SevenNet-0 (machine-learned potential) gives Cs2Sn2BrCl5 (space group No. 139) a volume of 36.7 Å³ per atom.
MACE-MPA-0 (machine-learned potential) gives Sn4Ge3Pb3 (space group Imm2) a volume of 33.6 Å³ per atom.